First-principles data

Within TASK, the (11-20) surface of SrRuNiO6 in P312 (10.0 Å film) is found to have an IP of 5.89 eV.
Within HSE06, HT-TiPtGe(001) surface (slab thickness = 15.0 Å) (remark: doubtful: it includes the strain energy of another functional's geometry) is found to have a surface energy σ of 2.21 J m-2.
Ba2Pt2Ga2SnPbGe2 in C2 was studied in PET-OMAD-S (machine-learned potential), where its VRH shear modulus G equals 30.67 GPa, its VRH Young's modulus equals 80.15 GPa, its frequency of the highest optical mode at Γ in the computed cell equals 209.5 cm^-1, its ΔH_mix relative to BaPtGaSnGe (Aem2) and BaPtGaPbGe (Aem2) equals 1.782 meV/atom, its Poisson's ratio (Voigt–Reuss–Hill average) equals 0.307 and its polycrystalline longitudinal elastic wave velocity vl equals 3.483 km/s.
Within rVV10, an ultrathin sheet of trigonal MgMn2O8 in P-3m1 (2 layers thick) (remark: doubtful) is found to have a me* of 3.77 m_e.